Simulation summary

With r2SCAN, we obtain for the (301) surface of Hf3Si2 in P4/mbm an E_surf of 2.3 J/m².

With r2SCAN, we obtain for the (111) face of cubic HfOsAs in F4̄3m an E_surf of 1.3 J/m².

With r2SCAN, we obtain for the (0001) face of trigonal K₃BiAs₆Se₁₂ in P3̄ an E_surf of 0.1 J/m².

With r²SCAN+U+rVV10, we obtain for the (001) face of orthorhombic NdVO₃ in Pnma an E_surf of 1.7 J/m².

With r2SCAN, we obtain for the (001) surface of Zr4PdCd in P4/mmm an E_surf of 1.3 J/m².

With r2SCAN, we obtain for the (110) surface of SrB4O7 in Pmn21 an E_surf of 1.0 J/m².

With r2SCAN, we obtain for the (310) surface of CdZn2Te3 in Imm2 an E_surf of 0.4 J/m².

With r2SCAN, we obtain for the (331) face of cubic Ni₂NbIn in Fm3̄m (without spin polarization) an E_surf of 1.9 J/m².

Calculations on the (101) face of orthorhombic Hf₂₄Si₁₅Sb in Imm2 with r2SCAN yield an E_surf of 2.2 J/m².

With r²SCAN+rVV10, we obtain for the (112) face of triclinic Cu₃Nb₂O₈ in P1̄ an E_surf of 1.0 J/m².

Calculations on the (116) face of tetragonal RbBaAg₂Te₄ in I4mm with r2SCAN yield an E_surf of 0.3 J/m².

Calculations on the (10-12) surface of LaSiO3F in P-62c with r2SCAN yield an E_surf of 1.1 J/m².

Calculations on the (211) face of tetragonal Li₂Ag₆Al in P4₂/mnm with r2SCAN yield an E_surf of 1.0 J/m².

Calculations on the (110) face of cubic HoPt₇ in Fm3̄m with r2SCAN yield an E_surf of 1.8 J/m².

Calculations on the (100) surface of HoAsSe in Pnma with r2SCAN yield an E_surf of 0.4 J/m².

With r2SCAN, we obtain for the (010) face of orthorhombic Ti₃Ni₂ in Pmmm (without spin polarization) an E_surf of 2.3 J/m².

With r2SCAN, we obtain for the (110) face of cubic LiPd₆Ge in Fm3̄m an E_surf of 1.4 J/m².

With r²SCAN+rVV10, we obtain for the (001) face of tetragonal AgIn₂AsS₂ in I4̄m2 (remark: may be polar) an E_surf of 1.1 J/m².

Calculations on the (103) surface of BaAl2Ge2 in I4/mmm with r2SCAN yield an E_surf of 0.6 J/m².

Calculations on the (110) face of tetragonal ScIr₂In in P4/mmm with r2SCAN yield an E_surf of 2.1 J/m².

With r2SCAN, we obtain for the (10-11) surface of ternary skutterudite Rh2Ge3S3 in R-3 an E_surf of 1.0 J/m².

Calculations on the (001) face of orthorhombic MoRu₂ in Cmcm with r2SCAN yield an E_surf of 2.5 J/m².

With r²SCAN+rVV10, we obtain for the (101̄) face of monoclinic Se₂O₅ in P2₁/c an E_surf of 0.2 J/m².

With r2SCAN, we obtain for the (010) face of orthorhombic FeIrO₄ in Cmmm an E_surf of 0.8 J/m².